the gas-phase dissociative electron attachment e⁻ + CuCl(py) → Cu(py)⁻ (as loosely held pieces) + Cl, py: pyridine | B2GP-PLYP-D3(BJ)//ωB97X-D3(BJ) (remark: not checked against measurements) | thermochemical threshold energy at 0 K 4.27 eV
bare W(110), reaction Ru(cymene)(chd) → RuC16H20* + H* + H* (in which further bonds part too; Ru(cymene)(chd) = (1,3-cyclohexadiene)(p-cymene)ruthenium), 1.13 nm² cell, gas at 10 Pa | transition-state theory on optB88-vdW//r2SCAN+rVV10 (remark: r2SCAN+rVV10 missed its lab check on sticking probabilities; from a constrained structure, not a true saddle; with estimated vibrations) | log10 of the reaction probability per collision (250 °C) 0.0
gaseous TaMe2, name: dimethyltantalum | binary-encounter-Bethe (BEB) theory on Hartree-Fock orbitals with an ωB97M-V threshold (remark: not checked against measurements; Hartree-Fock's electronic state may differ from DFT's) | electron-impact ionization rate coefficient (Maxwellian electrons, kT = 2 eV) 1.3e-15 m³/s | electron-impact ionization rate coefficient (Maxwellian electrons, kT = 3 eV) 6.3e-15 m³/s | electron-impact ionization rate coefficient (Maxwellian electrons, kT = 5 eV) 2.8e-14 m³/s | electron-impact ionization rate coefficient (Maxwellian electrons, kT = 10 eV) 1.1e-13 m³/s
hydrolytic cleavage of the silicon–carbon bond in Si(CH₂SiH₃)₂F-CH₂SiH₃ (a molecular model for SiC or SiCO) by liquid water, alternative associative route rather than the lowest found, in neat water with 3 additional explicit waters | LC-ωPBE-D3(BJ)/SMD//B3LYP-D4 (remark: this method missed its lab check) | Gibbs energy barrier at 25 °C (largest rise from the reactants or any minimum reached first) 194.0 kJ/mol